DFT results

Within r²SCAN + SOC, In₂PdLa (space group No. 63) (r2SCAN-relaxed structure, a < c < b) is found to have a mean Fermi velocity v_F of 3.79 ×10⁵ m/s.

Tricarbonyl(trimethylenemethane)ruthenium adsorbed on a full inhibitor layer of methanesulfonic acid (bound by MeSO3H + OH* → CH3SO3* + H2O; 0.7 per nm²) on SiOCH, modeled as methylated amorphous SiO₂ with 2.8 Si-CH₃ and 1.4 OH per nm² (1.45 nm² slab cell, gas phase at 10 Pa) was studied in transition-state theory on ωB97M-V//r²SCAN+rVV10 (remark: not checked against measurements; one patch of a glass that a learned potential made; the slab may have a lower form; with estimated vibrations), where its log10 θ_eq of the intact molecule at 250 °C, neglecting reactions equals -9.4.

Within r²SCAN+rVV10, wurtzite Al₀.₆₇Sc₀.₃₃N containing 16.7 at.% gallium relative to total cations ((0001) film, biaxial strain ε = +1%, one Al₂₄Sc₁₆Ga₈N₄₈ quasirandom cell, no domain walls) (remark: not checked against measurements) is found to have a stress-form piezoelectric constant (e33) of 2.71 C/m2, a stress-form piezoelectric constant (e31) of -0.68 C/m2, a stress-form piezoelectric constant (e15) of -0.19 C/m2 and an e31,eff of a substrate-clamped thin film of -2.49 C/m2.

Within r²SCAN+rVV10, the band of the bend of GeH bonded to three Ge (2 modes per cell) at the reacting site before the step O-H* + Hf(NMe2)4 → O-Hf(NMe2)3* + HNMe2 on 2×1-reconstructed (100) face of germanium with each row consisting of identically oriented OH–Ge–Ge–H dimers (1.3 nm² surface cell) (remark: not checked against measurements; this method's intensities are noisy on Si and Ge, and weak ones by twofold or more) is found to have an infrared intensity per cell for polarization perpendicular to the surface of 0.4 km/mol.

gaseous MoCl3(NEt2) (name: trichloro(diethylamido)molybdenum) was studied in B2GP-PLYP-D3(BJ)//ωB97X-D3(BJ) (remark: not checked against measurements; spin-contaminated), where its VIE equals 7.96 eV and its adiabatic ionization energy equals 7.39 eV.

Within RPBE ΔSCF on r²SCAN+rVV10 geometries, an N atom (bonded to N, and to Ru of the surface) of intact adsorbed N2 on Ru(0001)-(2×2) with 0.25 ML of O in hcp sites (areal coverage of 0.99 per square nanometer) is found to have a N 1s core-level binding energy relative to E_F (calibrated against one experimental peak) of 400.08 eV.

Within GGA-PBEsol, the band of the rock of CH3 bonded to Si (mixed with the antisymmetric Si-C stretch of CH3 bonded to Si; the 2nd highest in wavenumber of 3 such; 2 modes per cell) at the reacting site after the step O-H* + SiMe3(NMe2) → O-SiMe3* + HNMe2 on hydroxylated m-HfO₂(001) with 7.6 bridging OH/nm² (1.1 nm² surface cell) (remark: not checked against measurements; the product may have lower forms; rough, from few k-points) is found to have an integrated IR absorption intensity per cell, summed over both in-plane polarisations of 90 km/mol.

Within r2SCAN meta-GGA, the Σ39 (752)[-111] symmetric tilt grain boundary in diamond-cubic Si is found to have a maximum interstitial hole radius (hole center to nearest nucleus) of 2.73 angstrom.

the aqueous conversion of [Cu(H2NSO3)(H2O)5]⁺ (octahedral, doublet, ligand bound by 1 amide N) to [Cu(H2NSO3)(H2O)4]⁺ (square pyramidal, doublet, ligand bound by 1 amide N) (balanced by liquid water; ligand, in any protonation state: sulfamate) was studied in ωB97M-V/SMD//B3LYP-D4 with no outer waters (remark: not checked against measurements), where its ΔG° at 25 °C equals 5.5 kJ/mol.

a 5-atom Au cluster on bare GaAs(110) (lowest heaped or upright form) was studied in r²SCAN+rVV10, where its smallest Au-Au separation within the cluster equals 2.61 angstrom, its minimum distance to surface As atoms equals 2.38 angstrom, its Bader charge transfer from the cluster to the support (positive when the cluster loses electrons) equals -0.81 e, its m_s of the cluster (Hirshfeld, net) equals 0.5 μ_B and its metal–support adhesion energy of the whole cluster, with the free cluster held in its adsorbed shape (positive if bound) equals 6.61 eV.

Within vdW-DF2, Pt(MeCp)Me3 adsorbed on bare Pt(111) (molecular adsorption, coverage 0.94 nm⁻²) (remark: the same calculation in r2SCAN+rVV10 missed its lab check; partly dissociated, with a bond stretched by over 18%) is found to have an adsorption energy (negative if bound) of -0.83 eV.

Within r²SCAN-D4//PBE0-D3(BJ), the gas-phase reaction Mg(Me-amd)2 + H2O → Mg(OH)(Me-amd) + HMe-amd (Me-amd: N,N'-dimethylacetamidinato) (remark: not checked against measurements; the saddle lies below the separated products; the reactants first form a complex; the barrier from the reactants' complex may be much higher) is found to have an apparent enthalpy barrier of the single step at 298 K, relative to infinitely separated reactants of -52.9 kJ/mol.

Within r2SCAN meta-GGA, the N-doped Σ11(332)[11̄0] symmetric tilt grain boundary in bcc Mo (interstitial, 4.3 solute atoms/nm²) is found to have a smallest distance between an nitrogen atom and any molybdenum atom of 2.08 angstrom, a Bader charge q_B of the N impurity of -1.52 e and an extra boundary-normal displacement of the grains compared with the clean boundary (positive = expansion) of 0.13 angstrom.

An O atom (bonded to 2 In and 1 Ga; 2.68 Å from the defect) at an O vacancy (charge 0; the missing O was bonded to 1 In and 2 Ga; nearest metals Ga at 1.6 Å, Ga at 1.7 Å, In at 2.2 Å, In at 3.3 Å and Ga at 3.5 Å) in indium gallium oxide (amorphous, 1 In per 2 Ga) was studied in r2SCAN meta-GGA (remark: such values missed their lab check; a learned potential made the glass), where its C_Q(¹⁷O) equals 4.69 MHz and its electric field gradient asymmetry parameter equals 0.32.

a substrate-free Hf₀.₅Zr₀.₅O₂ film 6 cation layers thick, cut parallel to the (001) plane of the non-polar Pbcn crystal (indices based on a 5.0 × 5.7 × 5.2 Å unit cell, layered Hf/Zr ordering, 2 adsorbed H₂O per face, 28 Å² surface cell) was studied in one-shot HSE06 on r²SCAN+rVV10 orbitals and geometries (remark: not checked against measurements; sensitive to the arrangement of H; the k-mesh can miss a band edge), where its E_vac − E_CBM(bulk) averaged over both faces equals 1.46 eV.

Within optB88-vdW//rev-vdW-DF2, CH₂NC(CH₃)NCH₂ on Ni-terminated δ-Ni₂Si(100), indexed with b < a < c (remark: the same calculation in rev-vdW-DF2 missed its lab check) is found to have a formation energy taking CH₄(g), NH₃(g) and H₂(g) as reference states of 4.17 eV.

Within LAK on r²SCAN geometries, an In atom (bonded to 6 O; 3.91 Å from the defect) (the higher in coupling of 2 such) at an O vacancy holding two H (charge 0; as two H on metals; the missing O was bonded to 4 In and 1 Zn; nearest metals Zn at 1.7 Å, In at 2.4 Å, In at 2.6 Å, In at 2.7 Å and In at 2.7 Å) in indium zinc oxide (amorphous, 5 In per 1 Zn) (remark: such values missed their lab check, which had only other elements; a learned potential made the glass) is found to have a ¹¹⁵In nuclear quadrupole coupling constant (C_Q) of 227 MHz.

A Ga atom (bonded to 5 O; 3.40 Å from the defect) at an O vacancy (charge +2; the missing O was bonded to 1 In and 2 Ga; nearest metals In at 1.8 Å, Ga at 2.1 Å, Ga at 2.9 Å, Zn at 3.2 Å and Ga at 3.3 Å) in amorphous multicomponent oxide with In, Ga and Zn cations in a mole ratio of 1:2:1 was studied in r2SCAN meta-GGA (remark: such values missed their lab check; a learned potential made the glass), where its ⁷¹Ga quadrupole coupling constant (C_Q) equals 10.0 MHz and its electric field gradient asymmetry parameter equals 0.79.

Within DFT-LDA, B4-type AlN with 41.7% of its cation sites occupied by Sc, columnar dopant ordering along the c axis (mechanically free, Al₂₈Sc₂₀N₄₈ cell, homogeneous polarity inversion along the layered hexagonal pathway) (remark: not checked against measurements) is found to have an activation barrier for ferroelectric switching of 31.8 meV per formula unit and an energy of the polarization-reversed state with respect to the starting state, for a fixed dopant arrangement of -0.1 meV per formula unit.

the aqueous complexation reaction [Bi(H₂O)₈]³⁺ + C₃H₃N₂⁻ = [Bi(C₃H₄N₂)(OH)(H₂O)₅]²⁺ + 2 H₂O (ligand, in any protonation state: imidazole) was studied in LC-ωPBE-D3(BJ)/SMD//B3LYP-D4 with no outer waters (remark: the same calculation in ωB97M-V/SMD missed its lab check; the method's mean absolute error on like measurements is 8.8 log units), where its base-10 logarithm of the binding constant K at 25 °C equals 24.8.

Within harmonic transition-state theory on RPBE//rev-vdW-DF2, TiCl₄* + AlCl₂* → AlCl₃* + TiCl₃* on Al₃Ti(110) (Al termination) is found to have a log10 of the forward rate constant in site⁻¹ s⁻¹ at 200 °C and unit coverages of 7.8, a log10 of the forward rate constant in site⁻¹ s⁻¹ at 300 °C and unit coverages of 8.6, a log10 of the forward rate constant in site⁻¹ s⁻¹ at 400 °C and unit coverages of 9.2 and a log10 of the site-normalized backward rate constant in s⁻¹ at unit coverages, 300 °C of 9.1.

A Si substitutional on As (Si(As)) in alpha-As₂Se₃ (4e Wyckoff site, 3 Se neighbours, mean distance 2.42 Å) was studied in r²SCAN+rVV10 with HSE06 band edges (remark: a charge may not be stable; this method missed its lab check on levels), where its zero-phonon line for hole capture in charge state -1 equals 1.20 eV, its Franck–Condon shift for hole capture at charge -1 equals 0.47 eV, its average phonon energy for hole capture in charge state -1 equals 25 meV, its lower bound on the Huang–Rhys factor S for hole capture in charge state -1 equals 18.9, its classical hole capture barrier (q = -1) equals 0.28 eV and its photoluminescence linewidth at room temperature for recombination of a valence-band hole with the defect in charge state -1 equals 0.38 eV.

The reaction Ru(cymene)(chd) → Ru(cymene)* + chd (Ru(cymene)(chd) = (1,3-cyclohexadiene)(p-cymene)ruthenium) on β-Si₃N₄(0001) with surface group densities of 6.0 nm⁻² (OH) and 6.0 nm⁻² (NH) (1.50 nm² slab cell, gas phase at 10 Pa) was studied in transition-state theory on ωB97M-V//r²SCAN+rVV10 (remark: r2SCAN+rVV10 missed its lab check on sticking probabilities; a lower path may exist; from a constrained structure, not a true saddle; the slab has a lower form; with estimated vibrations), where its base-10 logarithm of the unimolecular rate constant from the adsorbed state in s⁻¹ at 250 °C equals -19.6.

an extra O atom in amorphous Al60Ti40 (mean over cells, without zero-point energy) was studied in RPBE on rescaled r²SCAN geometries (remark: not checked against measurements; a learned potential made the glass), where its lowest site solution energy per atom referenced to gaseous O₂ in its triplet state equals -4.18 eV.